Task: estimate the r²SCAN result for Ba$_3$Mg$_4$Au$_4$ in I$\bar{4}$3m.
Answer: colour CIELAB (L*) 82, colour CIELAB (a*) 3, colour CIELAB (b*) -1 and colour CIELAB (C*) 3

Task: estimate the r²SCAN result for Hf$_4$AlAs in I422.
Answer: colour CIELAB (L*) 75, colour CIELAB (a*) -1, colour CIELAB (b*) 2 and colour CIELAB (C*) 2

Task: estimate the r²SCAN result for Ti2MoC2 in C2/m.
Answer: colour CIELAB (L*) 74, colour CIELAB (a*) 3, colour CIELAB (b*) 3 and colour CIELAB (C*) 4

Q: What does r²SCAN give for Zr$_2$Pd$_2$Al in P4/mbm?
A: The colour CIELAB (L*) is 79, the colour CIELAB (a*) is 0.00, the colour CIELAB (b*) is -1 and the colour CIELAB (C*) is 1.

Task: estimate the r²SCAN result for Sr$_2$PdCu$_4$Ga$_3$ in P$\bar{4}$m2.
Answer: colour CIELAB (L*) 83, colour CIELAB (a*) -1, colour CIELAB (b*) 3 and colour CIELAB (C*) 3

Q: What does r²SCAN give for ordered NbW$_{0.75}$Mo$_{0.25}$ in Pmmm?
A: The colour CIELAB (L*) is 78, the colour CIELAB (a*) is 2, the colour CIELAB (b*) is -1 and the colour CIELAB (C*) is 2.

Task: estimate the r²SCAN result for SrCu$_3$Zn$_2$ in Cmcm.
Answer: colour CIELAB (L*) 87, colour CIELAB (a*) 2, colour CIELAB (b*) 6 and colour CIELAB (C*) 6

Task: estimate the r²SCAN result for NaPd$_6$InO$_8$ in Pm$\bar{3}$.
Answer: colour CIELAB (L*) 67, colour CIELAB (a*) 2, colour CIELAB (b*) 1 and colour CIELAB (C*) 2

Task: estimate the r²SCAN result for Y$_2$AuAl$_2$ in C2/m.
Answer: colour CIELAB (L*) 75, colour CIELAB (a*) 1, colour CIELAB (b*) 6 and colour CIELAB (C*) 6

Q: What does r²SCAN give for CaZnIn5 in P4/mmm?
A: The colour CIELAB (L*) is 89, the colour CIELAB (a*) is 2, the colour CIELAB (b*) is 3 and the colour CIELAB (C*) is 4.

Q: What does r²SCAN give for Ca$_4$Rh in I4$_1$/amd?
A: The colour CIELAB (L*) is 76, the colour CIELAB (a*) is 5, the colour CIELAB (b*) is 4 and the colour CIELAB (C*) is 7.

Task: estimate the r²SCAN result for CaNiGe2 in Immm.
Answer: colour CIELAB (L*) 74, colour CIELAB (a*) 3, colour CIELAB (b*) 5 and colour CIELAB (C*) 5